Simulation summary

Formula, System, Functional, Remark, Initial-state O 1s core-level binding energy shift relative to the O average in the defect-free film [eV], "O 1s binding energy shift in the initial-state approximation, relative to the same atom without the defect [eV]"
amorphous In-Zn oxide (In:Zn = 1:3), "O atom (bonded to 1 In and 3 Zn; 2.95 Å from the defect) at an O vacancy holding one H (charge +1; as H on metal; the missing O was bonded to 1 In and 3 Zn; nearest metals Zn at 1.8 Å, Zn at 2.0 Å, In at 2.4 Å, Zn at 2.5 Å and Zn at 3.0 Å)", r2SCAN meta-GGA, "not checked against measurements; a learned potential made the glass; without the cell's charged background, about 0.2 eV higher per unit of positive charge; with the core hole its sign may differ", 0.33, 0.18
amorphous Ga-Zn oxide (Ga:Zn = 5:1), "O atom (bonded to 2 Ga and 1 Zn; 1.83 Å from the defect) at interstitial H (charge +1; as a hydroxyl; nearest metals Ga at 2.3 Å, Zn at 2.4 Å, Zn at 2.8 Å, Ga at 3.0 Å and Ga at 3.3 Å)", r2SCAN meta-GGA, "not checked against measurements; a learned potential made the glass; without the cell's charged background, about 0.2 eV higher per unit of positive charge; with the core hole its sign may differ", 0.47, 0.57
"amorphous multicomponent oxide with In, Ga and Zn cations in a mole ratio of 1:3:2", "O atom (bonded to 1 In, 1 Ga and 1 Zn; 3.31 Å from the defect) at an O vacancy (charge 0; the missing O was bonded to 1 In, 1 Ga and 2 Zn; nearest metals In at 1.5 Å, Zn at 1.8 Å, Ga at 2.0 Å, Zn at 2.5 Å and Ga at 3.6 Å)", r2SCAN meta-GGA, not checked against measurements; a learned potential made the glass; with the core hole its sign may differ, -0.44, 0.05
amorphous In-Zn oxide (In:Zn = 1:2), "O atom (bonded to 4 Zn; to 1 In and 4 Zn without the defect; 3.77 Å from the defect) at an O vacancy holding two H (charge 0; as two H on metals; the missing O was bonded to 1 In and 3 Zn; nearest metals Zn at 1.9 Å, Zn at 2.0 Å, In at 2.1 Å, Zn at 2.7 Å and Zn at 2.9 Å)", r2SCAN meta-GGA, not checked against measurements; a learned potential made the glass; with the core hole its sign may differ, 0.29, -0.21
amorphous GaZnO_x (Ga/Zn = 2/1), "O atom (bonded to 2 Ga and 1 Zn; 3.27 Å from the defect) at an O vacancy (charge +2; the missing O was bonded to 2 Ga and 1 Zn; nearest metals Ga at 2.0 Å, Ga at 2.4 Å, Zn at 2.9 Å, Ga at 3.0 Å and Zn at 3.7 Å)", r2SCAN meta-GGA, "not checked against measurements; a learned potential made the glass; includes a lasting rearrangement of the glass; without the cell's charged background, about 0.2 eV higher per unit of positive charge; with the core hole its sign may differ", -0.09, -0.06
"amorphous multicomponent oxide with In, Ga and Zn cations in a mole ratio of 3:2:1", "O atom (bonded to 2 In and 1 Ga; to 3 In without the defect; 2.44 Å from the defect) at interstitial H (charge -1; as H on metal; nearest metals In at 1.8 Å, In at 1.9 Å, Zn at 3.0 Å, In at 3.2 Å and Ga at 3.2 Å)", r2SCAN meta-GGA, "not checked against measurements; a learned potential made the glass; usually not the lowest form at this charge; includes a lasting rearrangement of the glass; without the cell's charged background, about 0.2 eV higher per unit of positive charge; with the core hole its sign may differ", -0.37, -0.31
amorphous In-Zn oxide (In:Zn = 2:1), "O atom (bonded to 2 In and 1 Zn; 3.16 Å from the defect) at an O vacancy holding one H (charge +1; as H on metal; the missing O was bonded to 2 In and 2 Zn; nearest metals Zn at 1.8 Å, Zn at 2.0 Å, In at 2.1 Å, In at 3.0 Å and In at 3.7 Å)", r2SCAN meta-GGA, "not checked against measurements; a learned potential made the glass; includes a lasting rearrangement of the glass; without the cell's charged background, about 0.2 eV higher per unit of positive charge; with the core hole its sign may differ", -0.01, 0.22
amorphous InZnO_x (In/Zn = 1/5), "O atom (bonded to 1 In and 3 Zn; 3.16 Å from the defect) at an O vacancy (charge +2; the missing O was bonded to 4 Zn; nearest metals Zn at 2.2 Å, Zn at 2.2 Å, Zn at 2.3 Å, Zn at 2.6 Å and In at 2.9 Å)", r2SCAN meta-GGA, "not checked against measurements; a learned potential made the glass; without the cell's charged background, about 0.2 eV higher per unit of positive charge; with the core hole its sign may differ", 0.02, 0.06
amorphous InGaO_x (In/Ga = 1/5), "O atom (bonded to 1 In and 2 Ga; 3.99 Å from the defect) (the lower in shift of 2 such) at interstitial H (charge +1; as a hydroxyl; nearest metals Ga at 2.4 Å, Ga at 2.6 Å, Ga at 2.7 Å, In at 2.8 Å and In at 2.9 Å)", r2SCAN meta-GGA, "not checked against measurements; a learned potential made the glass; without the cell's charged background, about 0.2 eV higher per unit of positive charge; with the core hole its sign may differ", -0.33, 0.03
amorphous InGaO_x (In/Ga = 1/1), "O atom (bonded to 1 In and 2 Ga; 3.26 Å from the defect) at an O vacancy (charge +2; the missing O was bonded to 3 Ga; nearest metals Ga at 2.0 Å, Ga at 2.2 Å, Ga at 2.3 Å, Ga at 3.2 Å and In at 3.5 Å)", r2SCAN meta-GGA, "not checked against measurements; a learned potential made the glass; without the cell's charged background, about 0.2 eV higher per unit of positive charge; with the core hole its sign may differ", 0.23, 0.14
"amorphous multicomponent oxide with In, Ga and Zn cations in a mole ratio of 1:4:1", "O atom (bonded to 2 Ga and 1 Zn; 2.66 Å from the defect) at an O vacancy (charge 0; the missing O was bonded to 2 Ga and 1 Zn; nearest metals Ga at 1.6 Å, Zn at 1.7 Å, Ga at 2.2 Å, Ga at 2.6 Å and In at 3.3 Å)", r2SCAN meta-GGA, not checked against measurements; a learned potential made the glass; with the core hole its sign may differ, -0.21, 0.04
amorphous InZnO_x (In/Zn = 5/1), "O atom (bonded to 3 In and 1 Zn; 3.88 Å from the defect) at an O vacancy (charge +2; the missing O was bonded to 3 In; nearest metals In at 2.5 Å, In at 2.6 Å, In at 2.6 Å, In at 3.4 Å and In at 3.4 Å)", r2SCAN meta-GGA, "not checked against measurements; a learned potential made the glass; without the cell's charged background, about 0.2 eV higher per unit of positive charge; with the core hole its sign may differ", -0.05, 0.19
"amorphous multicomponent oxide with In, Ga and Zn cations in a mole ratio of 1:3:6", "O atom (bonded to 1 In, 1 Ga and 1 Zn; 2.86 Å from the defect) at an O vacancy holding one H (charge -1; as H on metal; the missing O was bonded to 2 Ga and 1 Zn; nearest metals Ga at 1.7 Å, Zn at 1.9 Å, Ga at 2.5 Å, Zn at 3.2 Å and Ga at 3.3 Å)", r2SCAN meta-GGA, "not checked against measurements; a learned potential made the glass; it may ionize in a larger cell; metals trap two of the electrons, and in HSE06 such forms are almost never as stable as charge +1; without the cell's charged background, about 0.2 eV higher per unit of positive charge; with the core hole its sign may differ", -0.46, -0.26
amorphous InGaZnO4 of low density (5.53 g/cm³), "O atom (neighbours Ga at 1.84 Å (which has 4 O), Zn at 2.04 Å (5 O), In at 2.15 Å (5 O), In at 2.50 Å (5 O); 2.38 Å from the defect) at an O vacancy with one H 4.3 Å away (charge +1; as H on metal; the missing O was bonded to 3 Ga and 1 Zn; the metals nearest to the vacant site are Ga at 2.1 Å, Zn at 2.2 Å, Ga at 2.4 Å, Ga at 2.5 Å and Ga at 3.1 Å)", r2SCAN meta-GGA, "not checked against measurements; a learned potential made the glass; the structure isn't a minimum in HSE06; without the cell's charged background, about 0.2 eV higher per unit of positive charge; with the core hole its sign may differ", 0.34, 0.75
"amorphous multicomponent oxide with In, Ga and Zn cations in a mole ratio of 1:1:2", "O atom (bonded to 3 In and 1 Zn; 3.16 Å from the defect) at an O vacancy (charge +2; the missing O was bonded to 2 In, 1 Ga and 1 Zn; nearest metals In at 2.3 Å, Zn at 2.5 Å, Ga at 2.8 Å, In at 2.8 Å and Ga at 3.0 Å)", r2SCAN meta-GGA, "not checked against measurements; a learned potential made the glass; without the cell's charged background, about 0.2 eV higher per unit of positive charge; with the core hole its sign may differ", 0.12, 0.35
amorphous Ga2O3, "O atom (bonded to 3 Ga; 3.67 Å from the defect) at interstitial H (charge -1; as H on metal; nearest metals Ga at 1.7 Å, Ga at 1.8 Å, Ga at 2.6 Å, Ga at 2.9 Å and Ga at 3.2 Å)", r2SCAN meta-GGA, "not checked against measurements; a learned potential made the glass; usually not the lowest form at this charge; without the cell's charged background, about 0.2 eV higher per unit of positive charge; with the core hole its sign may differ", -0.64, -0.32
"amorphous multicomponent oxide with In, Ga and Zn cations in a mole ratio of 2:3:1", "O atom (bonded to 1 Ga and 2 Zn; 3.19 Å from the defect) at interstitial H (charge -1; as H on metal; nearest metals In at 2.0 Å, In at 2.0 Å, Ga at 2.6 Å, Zn at 3.2 Å and In at 3.3 Å)", r2SCAN meta-GGA, "not checked against measurements; a learned potential made the glass; usually not the lowest form at this charge; without the cell's charged background, about 0.2 eV higher per unit of positive charge; with the core hole its sign may differ", -0.17, -0.10
amorphous In-Ga-Zn oxide (In:Ga:Zn = 1:2:1), "O atom (bonded to 2 Ga and 1 Zn; 2.80 Å from the defect) at an O vacancy holding one H (charge -1; as H on metal; the missing O was bonded to 2 In, 1 Ga and 1 Zn; nearest metals Zn at 1.9 Å, In at 2.3 Å, In at 2.3 Å, Ga at 2.5 Å and In at 3.4 Å)", r2SCAN meta-GGA, "not checked against measurements; a learned potential made the glass; it may ionize in a larger cell; metals trap two of the electrons, and in HSE06 such forms are almost never as stable as charge +1; without the cell's charged background, about 0.2 eV higher per unit of positive charge; with the core hole its sign may differ", -0.20, -0.13
amorphous In-Ga-Zn oxide (In:Ga:Zn = 3:1:2), "O atom (bonded to 3 In and 1 Zn; 2.88 Å from the defect) at an O vacancy holding two H (charge +2; as one H on metal and a hydroxyl; the missing O was bonded to 4 In; nearest metals In at 2.1 Å, In at 2.3 Å, In at 2.3 Å, In at 2.6 Å and Ga at 3.5 Å)", r2SCAN meta-GGA, "not checked against measurements; a learned potential made the glass; without the cell's charged background, about 0.2 eV higher per unit of positive charge; with the core hole its sign may differ", 0.09, 0.19
amorphous InGaO_x (In/Ga = 3/1), "O atom (bonded to 2 In and 1 Ga; 3.26 Å from the defect) (the lower in shift of 2 such) at two interstitial H from a split H2 (charge 0; as one H on metal and a hydroxyl; the metals nearest to either H are In at 1.9 Å, In at 2.4 Å, Ga at 2.4 Å, In at 2.5 Å and In at 2.9 Å)", r2SCAN meta-GGA, not checked against measurements; a learned potential made the glass; with the core hole its sign may differ, -0.07, -0.06
amorphous In-Ga oxide (In:Ga = 2:1), "O atom (bonded to 2 In and 2 Ga; 3.97 Å from the defect) at an O vacancy holding one H (charge -1; as H on metal; the missing O was bonded to 2 In and 1 Ga; nearest metals Ga at 1.9 Å, In at 2.1 Å, In at 2.3 Å, In at 3.2 Å and Ga at 3.3 Å)", r2SCAN meta-GGA, "not checked against measurements; a learned potential made the glass; metals trap two of the electrons, and in HSE06 such forms are almost never as stable as charge +1; without the cell's charged background, about 0.2 eV higher per unit of positive charge; with the core hole its sign may differ", 0.39, -0.28
"amorphous multicomponent oxide with In, Ga and Zn cations in a mole ratio of 4:1:1", "O atom (bonded to 4 In; to 3 In and 1 Ga without the defect; 2.52 Å from the defect) at interstitial H (charge -1; as H on metal; nearest metals Ga at 1.6 Å, In at 2.0 Å, In at 3.1 Å, In at 3.3 Å and In at 3.4 Å)", r2SCAN meta-GGA, "not checked against measurements; a learned potential made the glass; usually not the lowest form at this charge; includes a lasting rearrangement of the glass; without the cell's charged background, about 0.2 eV higher per unit of positive charge; with the core hole its sign may differ", 0.19, -0.03
amorphous InGaO_x (In/Ga = 1/2), "O atom (bonded to 1 In and 2 Ga; 3.51 Å from the defect) at an O vacancy holding one H (charge +1; as H on metal; the missing O was bonded to 1 In and 2 Ga; nearest metals Ga at 1.7 Å, In at 2.0 Å, Ga at 2.6 Å, Ga at 3.3 Å and In at 3.4 Å)", r2SCAN meta-GGA, "not checked against measurements; a learned potential made the glass; without the cell's charged background, about 0.2 eV higher per unit of positive charge; with the core hole its sign may differ", 0.01, -0.03
amorphous Ga-Zn oxide (Ga:Zn = 1:2), "O atom (bonded to 4 Zn; 2.48 Å from the defect) at an O vacancy (charge +2; the missing O was bonded to 4 Zn; nearest metals Zn at 1.9 Å, Zn at 2.1 Å, Zn at 2.4 Å, Zn at 3.0 Å and Zn at 3.3 Å)", r2SCAN meta-GGA, "not checked against measurements; a learned potential made the glass; without the cell's charged background, about 0.2 eV higher per unit of positive charge; with the core hole its sign may differ", -0.05, 0.36
"amorphous multicomponent oxide with In, Ga and Zn cations in a mole ratio of 2:1:2", "O atom (bonded to 2 In and 2 Ga; 2.79 Å from the defect) at an O vacancy holding one H (charge +1; as H on metal; the missing O was bonded to 2 In and 1 Zn; nearest metals In at 2.1 Å, Zn at 2.5 Å, Zn at 2.6 Å, In at 2.7 Å and Zn at 3.2 Å)", r2SCAN meta-GGA, "not checked against measurements; a learned potential made the glass; without the cell's charged background, about 0.2 eV higher per unit of positive charge; with the core hole its sign may differ", 0.75, -0.04
amorphous In-Zn oxide (In:Zn = 1:1), "O atom (bonded to 3 In and 1 Zn; 2.49 Å from the defect) at interstitial H (charge -1; as a hydroxyl; nearest metals In at 2.5 Å, In at 2.7 Å, In at 2.8 Å, In at 2.8 Å and In at 3.1 Å)", r2SCAN meta-GGA, "not checked against measurements; a learned potential made the glass; it may ionize in a larger cell; metals trap two of the electrons, and in HSE06 such forms are almost never as stable as charge +1; without the cell's charged background, about 0.2 eV higher per unit of positive charge; with the core hole its sign may differ", -0.35, -0.11
amorphous GaZnO_x (Ga/Zn = 1/1), "O atom (of a hydroxyl; neighbours Zn at 1.99 Å (which has 4 O), Zn at 2.01 Å (4 O), Zn at 2.18 Å (3 O); H at 0.992 Å; 0.99 Å from the defect) at interstitial H (charge -1; as a hydroxyl; nearest metals Zn at 2.3 Å, Zn at 2.5 Å, Zn at 2.6 Å, Zn at 2.6 Å and Ga at 2.8 Å)", r2SCAN meta-GGA, "not checked against measurements; a learned potential made the glass; metals trap two of the electrons; without the cell's charged background, about 0.2 eV higher per unit of positive charge; with the core hole its sign may differ", -0.05, 0.40
"amorphous multicomponent oxide with In, Ga and Zn cations in a mole ratio of 2:1:1", "O atom (bonded to 1 In and 3 Zn; 2.50 Å from the defect) at an O vacancy holding one H (charge -1; as H on metal; the missing O was bonded to 1 In, 1 Ga and 1 Zn; nearest metals Zn at 1.5 Å, Ga at 1.8 Å, In at 2.0 Å, Ga at 2.7 Å and Zn at 3.5 Å)", r2SCAN meta-GGA, "not checked against measurements; a learned potential made the glass; the structure isn't a minimum in HSE06; it may ionize in a larger cell; metals trap two of the electrons, and in HSE06 such forms are almost never as stable as charge +1; without the cell's charged background, about 0.2 eV higher per unit of positive charge; with the core hole its sign may differ", -0.07, -0.10
"amorphous multicomponent oxide with In, Ga and Zn cations in a mole ratio of 2:1:3", "O atom (bonded to 2 In and 1 Zn; to 3 In and 1 Zn without the defect; 3.09 Å from the defect) at interstitial H (charge -1; as H on metal; nearest metals Zn at 1.7 Å, In at 1.9 Å, Zn at 2.9 Å, Zn at 3.4 Å and Ga at 3.5 Å)", r2SCAN meta-GGA, "not checked against measurements; a learned potential made the glass; usually not the lowest form at this charge; includes a lasting rearrangement of the glass; without the cell's charged background, about 0.2 eV higher per unit of positive charge; with the core hole its sign may differ", -0.25, -0.21
"amorphous multicomponent oxide with In, Ga and Zn cations in a mole ratio of 3:1:1", "O atom (bonded to 2 In and 1 Ga; 3.48 Å from the defect) at interstitial H (charge -1; as a hydroxyl; nearest metals Ga at 2.4 Å, Ga at 2.4 Å, In at 3.0 Å, In at 3.0 Å and Zn at 3.3 Å)", r2SCAN meta-GGA, "not checked against measurements; a learned potential made the glass; metals trap two of the electrons, and in HSE06 such forms are almost never as stable as charge +1; includes a lasting rearrangement of the glass; without the cell's charged background, about 0.2 eV higher per unit of positive charge; with the core hole its sign may differ", 0.28, 0.13